Calculated properties

crystal, system, method, remark, "lowest segregation energy, referenced to a substitutional site in bulk Al3Sc (negative values favour segregation) [eV]"
Al-site Zn at the [001] symmetric tilt Σ5 (310) boundary in the L1₂ intermetallic Al3Sc, area per solute atom of 1.06 nm², GGA-PBEsol, not checked against measurements, -0.25